Computed values

dissociation of adsorbed CH2CC to adsorbed CHCC and H on Sc/Si-terminated ScSi(010) (unit cell with c < a < b) | harmonic transition-state theory on RPBE//rev-vdW-DF2 | log₁₀ of the forward rate constant kf (s⁻¹) at 200 °C 0.5 | log₁₀ of the forward rate constant kf (s⁻¹) at 300 °C 2.7 | log₁₀ of the forward rate constant kf (s⁻¹) at 400 °C 4.3
alpha-phase Al2O3 with a clean exposed (0001) plane, ordered monolayer of the carboxylic acid C11H5F17O2 (R-COOH → RCOO* + H*, R = 1H,1H,2H,2H-perfluorodecyl, H* on a surface anion), 3.41 molecules/nm², 2 per cell | rev-vdW-DF2 (remark: not checked against measurements; includes a rearrangement of the surface) | monolayer formation energy per molecule from the uncoated substrate and the vapor (negative values favorable) -2.93 eV | energy change per unit area on reaction of the gas with the uncoated surface (negative if energy is released) -10.0 eV/nm²
near-interface N-Ga3 dangling bond for Al2O3 on GaN(0001), 1.1 Å into the GaN from interface 2, the N face, (000-1), of GaN against Al2O3, total charge 0, reaction: N-H → bare N + H on a nearby anion | HSE06 + transition-state theory with a kT/h prefactor (remark: one path at one site in one model; not checked against measurements) | log10 kf (kf in s⁻¹, ZPE-corrected) at 125 °C -13.2 | log10 kf (kf in s⁻¹, ZPE-corrected) at 400 °C -2.3
the reaction Ni(acac)2* → Ni(acac)* + acac* on Ni/Si-terminated NiSi(111), acac: acetylacetonate | harmonic transition-state theory on optB88-vdW//rev-vdW-DF2 (remark: the same calculation in rev-vdW-DF2 missed its lab check on barriers; DFT didn't follow the whole path) | log10 kb (s⁻¹ per site, unit coverages) at 300 °C -8.7 | log10 γ at 300 °C, γ = reaction probability per gas-surface collision 0.0
gas-phase reaction AsBr3 + H2O → AsBr2(OH) + HBr | CCSD(T)//PBE0-D3(BJ) (remark: not checked against measurements) | molar enthalpy of reaction, Δ_rH_m, at 298 K 30.5 kJ mol⁻¹
C2H6 on CsCl-structured RuSi(110), mixed Ru/Si termination | rev-vdW-DF2 | longest intra-adsorbate C-H bond length 1.11 Å | d(C–C) in the adsorbate 1.52 Å
the gas-phase oxidative addition Ni(PF3)3 + NH3 → NiH(NH2)(PF3)3 | PW6B95-D3(BJ)//ωB97X-D3(BJ) (remark: the same calculation in ωB97M-V missed its lab check on transition metals' reaction enthalpies; a species has a lower, rearranged form; a species is a high-lying triplet, not what would really form) | H(products) − H(reactants) at 298 K 181.4 kJ mol⁻¹
amorphous InGaZnO4 (cooled at 270 K/ps), Ga atom (neighbours O at 1.85, 1.91, 1.96 and 2.06 Å; H at 1.67 Å; nearest metal Zn at 3.05 Å; 1.67 Å from the defect) at interstitial H (charge -1; as H on metal; nearest metals Ga at 1.7 Å, In at 2.3 Å, Ga at 2.5 Å, Ga at 2.6 Å and Zn at 3.1 Å) | LAK on r2SCAN geometries (remark: such values missed their lab check; a learned potential made the glass; usually not the lowest form at this charge; the sign means little, as η is near 1) | ⁷¹Ga quadrupole coupling constant (C_Q) 11.2 MHz | quadrupole asymmetry parameter η 0.94
atomic H adsorbed on Mo(321) precovered with 10.8 O per nm², 1.11 nm² cell | rev-vdW-DF2 | shortest interfacial H–Mo bond, adsorbate H to surface Mo 1.84 Å
wurtzite-type Al0.75Sc0.25N with gallium substituted on 33.3% of the cation sites, σ = 0, Al20Ga16Sc12N48 SQS (one configuration), homogeneous P reversal, wurtzite → h-BN-like → inverted wurtzite | r2SCAN+rVV10 (remark: this method missed its lab check; real films switch at far lower fields) | intrinsic coercive field from max. dE/dP along the path, forward switching 23.2 MV/cm | homogeneous-switching coercive field from the path's steepest slope, backward 22.9 MV/cm
amorphous indium-gallium oxide (1:5 In:Ga), H atom (of a hydroxyl; nearest O at 0.979 and 1.86 Å; its O has Ga at 2.00 Å (which has 4 O), In at 2.05 Å (6 O)) at interstitial H (charge -1; as a hydroxyl; nearest metals Ga at 2.5 Å, In at 2.6 Å, Ga at 2.7 Å, Ga at 3.0 Å and Ga at 3.1 Å) | HSE06 on r2SCAN geometries (remark: such values missed their lab check, which had only other elements; a learned potential made the glass; metals trap two of the electrons, and in HSE06 such forms are almost never as stable as charge +1) | quadrupolar coupling C_Q(²H) 0.249 MHz | quadrupole asymmetry parameter η 0.06
dissociation of an isolated SiFCl2I molecule into SiFCl2 and I⁻ upon capture of a free electron | r2SCAN-D4//ωB97X-D3(BJ) (remark: not checked against measurements) | thermodynamic threshold (T = 0 K) 0.08 eV
[1-10] symmetric tilt grain boundary with (115) boundary plane in C11b WSi2 | PBEsol (remark: not checked against measurements; the work of separation may be too high; may not be converged) | interfacial work of separation 3.72 J m⁻²
Si27C18O45H54 supercell representing low-k OSG (SiCOH) with 2 terminal methyls per 3 Si, reaction Si-CH3 + CH3OH → Si-OCH3 + CH4 of one molecule with one Si-CH3 bond, at one 1.84 Å bond picked for a low transition state and for a low product, with the attacked Si bonded to 3 O and 1 C, and the leaving C to 3 H and 1 Si at angles of 109°, 112° and 112° to the bond | r2SCAN+rVV10 (remark: this method missed its lab check on reaction energies; the glass is a bond-switching model) | G(products) − G(reactants) at 25 °C with the by-product in the gas phase and each gas at 1 bar -1.33 eV | G(products) − G(reactants) at 400 °C with the by-product in the gas phase and each gas at 1 bar -1.22 eV | G(products) − G(reactants) at 900 °C with the by-product in the gas phase and each gas at 1 bar -1.07 eV
Cu (space group #225), (211) slab, surface relaxed with 1×1 periodicity, 15.3 Å slab terminated at a 0.73 Å interplanar gap, Cu lying 1.29 Å inward of the highest surface atom | r2SCAN | z − z_bulk (z along the outward surface normal) 0.04 Å | lateral atomic relaxation from the bulk-truncated position 0.03 Å | net Bader charge -0.02 e | shortest Cu-Cu interatomic distance 2.479 Å
SiO2 (amorphous, dried, strained and exposed Si, free OH: 1.4/nm²), O atom (bonded to H and C; donating an H bond to O) of intact adsorbed acetic acid, at a coverage of 0.69/nm² | r2SCAN+rVV10 (remark: one small patch, and a learned potential made the glass; the surface is metastable, as it has a lower form; at best metastable, as a reacted form is lower) | O–H bond length 1.06 Å | O–C bond length 1.28 Å | donated H-bond length (H···O) 1.42 Å | height above the topmost non-hydrogen atom of the adsorbate-free surface 0.5 Å
BN on Al-terminated gamma-TiAl(110) | rev-vdW-DF2 | q_Bader(ads) -2.58 e | work function change upon adsorption at one adsorbate per 1.37 nm² 0.00 eV | harmonic ν_max of the adsorbate 1160 cm^-1
amorphous indium-zinc oxide (1:1 In:Zn), O atom (bonded to 2 In and 2 Zn; 2.97 Å from the defect) at an O vacancy holding two H (charge 0; as two H on metals; the missing O was bonded to 3 In and 1 Zn; nearest metals Zn at 1.9 Å, In at 2.1 Å, In at 2.2 Å, In at 2.7 Å and Zn at 3.2 Å) | r2SCAN (remark: not checked against measurements; a learned potential made the glass; with the core hole its sign may differ) | initial-state contribution to the O 1s binding energy shift from the average over O atoms in the defect-free film 0.10 eV | O 1s binding energy shift without final-state effects, relative to the same atom in the absence of the defect 0.00 eV
the transition state of the gas-phase abstraction TiF4 + H → TiF3 + HF, doublet path | ωB97X-D3(BJ) | abs(ν_imag) 937 cm^-1 | Ti–H distance for the extra bond between the two reactants 1.85 Å | Ti-H Mayer bond order (extra bond between the reactants) 0.53 | q_Hirshfeld (first reactant fragment) -0.11 e | net spin population on the first reactant fragment 0.67
the gas-phase oxidative addition Pt(CH3)2 + Si2H6 → Pt(SiH3)2(CH3)2 | r2SCAN-D4//ωB97X-D3(BJ) (remark: the same calculation in ωB97M-V missed its lab check on transition metals' reaction enthalpies; a species has a lower, rearranged form) | H(products) − H(reactants) at 298 K -161.2 kJ mol⁻¹
K2Mg5Sn3 (space group I4/mmm), r2SCAN structure | PBEsol | ballistic conductance per unit area across the (001) plane 0.0291 ×10¹⁵ S/m² | ballistic conductance per unit area across the (100) plane 0.196 ×10¹⁵ S/m² | ballistic conductance per unit area across the (110) plane 0.206 ×10¹⁵ S/m² | ballistic conductance per unit area across the (101) plane 0.192 ×10¹⁵ S/m² | ballistic conductance per unit area across the (111) plane 0.204 ×10¹⁵ S/m²
hydroxylated m-ZrO2(-111) slab carrying 4.5 bridging OH per nm², reaction O-[C4H12NSi]* + Zr(NMe2)4 → O-Zr(NMe2)3* + [C4H12NSi]NMe2* (Zr(NMe2)4 = tetrakis(dimethylamido)zirconium) at a full inhibitor layer of bis(dimethylamino)dimethylsilane (bound by SiMe2(NMe2)2 + H* → SiC4H12N* + C2H7N; 2.3 per nm²), at a gas pressure of 10 Pa, in a 1.33 nm² simulation cell | transition-state theory on r2SCAN+rVV10 (remark: not checked against measurements; from a constrained structure, not a true saddle; the reference layer relaxed to a lower form; with estimated vibrations) | activation energy for reaction out of the adsorbed state from the Arrhenius equation at 250 °C 3.84 eV | log₁₀ of the Arrhenius prefactor for the surface reaction starting from the adsorbed state, in s⁻¹, at 250 °C 6.8 | log10 of the first-order rate constant for reaction of the adsorbed species, in s⁻¹, at 250 °C -30.2 | log10 of the reactive sticking coefficient at 250 °C -44.3
Gd-doped rocksalt Ga0.75Sc0.25N with 4.17% of the cation sites substituted, unstressed, disorder represented by a single Ga34Sc12Gd2N48 quasirandom cell | LDA (remark: the same calculation in HSE06 missed its lab check; 4f levels left out) | theoretical bandgap energy (counting any defect levels) 1.24 eV
monoclinic HfO2(-111) ALD starting surface with 2.3 terminal hydroxyls and 2.3 bridging hydroxyls (OH) per nm², reaction O-H* + GaEt3 → O-GaEt2* + C2H6 (first ligand exchange), lateral cell area of 1.31 nm² | transition-state theory on r2SCAN+rVV10 (remark: this method missed its lab check on barriers; a higher saddle may lie on the way; other bonds change too) | log10 k (s⁻¹) for barrier crossing from the adsorbed state, 100 °C 3.5 | log10 k (s⁻¹) for barrier crossing from the adsorbed state, 200 °C 5.4 | log10 k (s⁻¹) for barrier crossing from the adsorbed state, 300 °C 6.7 | log10 k (s⁻¹) for barrier crossing from the adsorbed state, 400 °C 7.6